thermal ALD of HfSi on Si-terminated HfSi(210) (axes b < c < a) from Hf(CH3)2Cp2, then SiH2I2, doses: 10 Pa for 2 s then 100 Pa for 10 s, with 5 s purges by a mean-field microkinetic model on optB88-vdW//rev-vdW-DF2 (worse than guessing on published processes) (remark: this model missed its lab check; the model has no sink for the precursor's carbon, so any that stays limits growth; no growth of HfSi, with solid SiC favoured; that may be false, as this functional puts deposition too far uphill) => net Hf growth per cycle at 100 °C 0.00 atoms/nm², net Si growth per cycle at 100 °C 0.00 atoms/nm², net Hf growth per cycle at 200 °C 0.00 atoms/nm², net Si growth per cycle at 200 °C 0.00 atoms/nm², net Hf growth per cycle at 300 °C 0.00 atoms/nm², net Si growth per cycle at 300 °C 0.00 atoms/nm²